Computed values

formula; symmetry; case; theory; remark; optical ionization energy (vertical) for electron detrapping from charge -2 [eV]; photon energy of vertical emission on hole capture at charge -2, if radiative [eV]
polar orthorhombic hafnium oxide; Pca21; point defect Ta_Hf, net spin 2 μB at charge -1 and 1 μB at charge -2; HSE06; "one charge is never the lowest (negative U); such energies were too low in their lab check"; 2.43; 3.65